Q: What does r2SCAN+rVV10 give for C6H10Cl4N4Sn (P-1)?
A: The formation energy is -0.29 eV/atom.

Q: What does DFT-r2SCAN give for CuNi2Se4 (copper nickel selenide) (C2/m)?
A: The formation energy is -0.26 eV/atom.

Task: estimate the PET-MAD-S 1.6 (machine-learned potential) result for Pb4CdS5 (R-3m).
Answer: formation energy -0.71 eV/atom

Task: estimate the DFT-PBEsol result for InB6N4As3 (Imm2).
Answer: formation energy 0.02 eV/atom

Task: estimate the PET-OMat-S (machine-learned potential) result for Y2AsTe (R-3m).
Answer: formation energy -1.53 eV/atom

Q: What does PET-OMat-S (machine-learned potential) give for Sc5PdGa4 intermetallic (P4/mmm)?
A: The formation energy is -0.65 eV/atom.

Q: What does r2SCAN+SOC give for Ta3V3In2 (I4mm)?
A: The formation energy is 0.01 eV/atom.

Q: What does vdW-DF-cx give for ScMnGe (scandium manganese germanide) (Pnma) (remark: doubtful: it includes the strain energy of another functional's geometry)?
A: The formation energy is -0.58 eV/atom.

Q: What does AM05 give for KO2I (C2/c) (remark: doubtful: it includes the strain energy of another functional's geometry)?
A: The formation energy is -0.78 eV/atom.

Task: estimate the WC result for CsRbMgI4 (Cmmm) (remark: doubtful: it includes the strain energy of another functional's geometry).
Answer: formation energy -1.48 eV/atom

Q: What does DFT-PBEsol give for Zn2HfPbO6 (zinc hafnium lead oxide) (R3)?
A: The formation energy is -1.92 eV/atom.

Q: What does DFT-PBEsol give for Ir7Ga (Fm-3m)?
A: The formation energy is -0.07 eV/atom.

Q: What does GAM give for NaScTe2 (sodium scandium telluride) (R-3m)?
A: The formation energy is -0.81 eV/atom.

Q: What does PET-OMat-S (machine-learned potential) give for Ca4As2HBr (R-3m) (ordered R-3m structure with 20% unlike-atom pairs) (remark: doubtful: the cell's symmetry or starting geometry may have kept it from a lower structure)?
A: The formation energy is -0.98 eV/atom.

Task: estimate the BEEF-vdW result for TaV3Ir2Co4 intermetallic (Pmc2_1) (remark: doubtful: it includes the strain energy of another functional's geometry).
Answer: formation energy -0.24 eV/atom

Q: What does r2SCAN+D3(BJ) give for CN2OSe2 (P2_12_12_1)?
A: The formation energy is 0.41 eV/atom.

Q: What does DFT-r2SCAN give for RuCo2Al3 intermetallic (P4/mmm)?
A: The formation energy is -0.59 eV/atom.

Task: estimate the DFT-r2SCAN result for Ba2HfNbSe6 (barium hafnium niobium selenide) (P4/mmm).
Answer: formation energy -1.63 eV/atom

Q: What does DFT-r2SCAN give for Fr3RbAg4 intermetallic (Pmmm)?
A: The formation energy is 0.16 eV/atom.

Q: What does DFT-r2SCAN give for CaMg2Hf9C3 (calcium magnesium hafnium carbide) (P-3m1)?
A: The formation energy is -0.25 eV/atom.

Q: What does WC give for CdIn2O4 (cadmium indate) (R3m) (remark: doubtful: it includes the strain energy of another functional's geometry)?
A: The formation energy is -1.50 eV/atom.

Q: What does DFT-PBEsol give for Sc2FeGa4Ge2 (scandium iron gallium germanide) (I4/mmm)?
A: The formation energy is -0.52 eV/atom.

Q: What does DFT-PBEsol give for Fe2Pt2MnNi2 (C2/m)?
A: The formation energy is -0.12 eV/atom.

Q: What does DFT-PBEsol give for Pd5SnGa intermetallic (P4/mmm)?
A: The formation energy is -0.52 eV/atom.